DFT results

compound	case	functional	remark	calculated E_gap (counting any defect levels) [eV]
tetragonal polymorph of HfO2 (P42/nmc) with silicon replacing 6.25% of the host cations	coherent with the (111) plane of the polar phase at +1% biaxial strain, in its own most stable orientation, one SQS supercell (Hf30Si2O64)	HSE06 on r2SCAN+rVV10 geometries	not checked against measurements; the tetragonal cell is distorted, and is tetragonal only on average	6.2